DFT results

| Compound | Case | Functional | Result |
|---|---|---|---|
| intermediate (INT) along the aqueous-phase pathway for Ti–O bond breaking by F⁻ in the Ti(OH)₃-OTi(OH)₃ cluster model of TiO₂ | 6 further explicit waters, etchant at 1 mol/L, a path on which the metal first binds the new group; at this point: with the bond whole and a new group other than water on the metal | B3LYP-D4/C-PCM | d(Ti–O) for the bond to the leaving group 1.765 Å; Ti–F bond distance (new bond) 1.850 Å; entering group–reaction centre–leaving group bond angle 101 deg |
| the third transition state in the aqueous cleavage of the Ti-O bond of Ti(OSiH3)2(OH)-OSiH3 (a cluster model of a silicate of Ti) by HF with H3O⁺ | 3 further explicit waters, etchant at 1 mol/L, its parts already together, a path on which the metal first binds the new group; at this point: Ti-O breaks | B3LYP-D4/C-PCM | d(Ti–O) for the bond to the leaving group 3.430 Å; magnitude of the imaginary wavenumber 61 1/cm |